First-principles data

Q: What does WC give for NiTaNb2W4 in C2/m, no. 12 (-1% isotropic strain within the (001) plane)?
A: The density of states within about 0.2 eV of the Fermi energy is 0.805 states/eV per atom.

Q: What does HSE06 give for Ta5WMn4 in P4/mmm, no. 123 (at a pressure of 12 GPa)?
A: The calculated E_gap is 0.00 eV.